Formula  Symmetry  System  Functional  Second-best-axis μ_n at 900 K computed with AMSET [cm² V⁻¹ s⁻¹]  Fraction of electron scattering due to polar phonons in the pure crystal at 900 K [%]  Intrinsic electron–polar-phonon scattering rate at 900 K [per ps]  Electron mobility at n = 10¹⁹ cm⁻³ and 900 K (AMSET) [cm² V⁻¹ s⁻¹]  Electrical conductivity at an electron concentration of 10¹⁹ cm⁻³ and 900 K (AMSET) [S/cm]  (S²σ)_max along the best-performing axis (n-type, T = 900 K, AMSET) [μW/(cm K²)]
TaCu3Po4  P-43m, #215  temperature: 900, carriers: electrons, doping: 19  r²SCAN  15  82  55.7  12  19  30.4